First-principles data

Task: estimate the PET-OMat-S (machine-learned potential) result for Sc$_{2}$GaN$_{3}$(10$\bar{1}$0) (P$\bar{3}$m1, No. 164) (10.9-Å-thick slab).
Answer: surface energy 2.5 J/m^2

Q: What does r2SCAN give for InAlB$_{2}$Sb$_{4}$(0 1 0) (Cm, No. 8) (4.0-Å-thick slab) (remark: doubtful: it includes the strain energy of another functional's geometry)?
A: The surface energy is 0.3 J/m^2.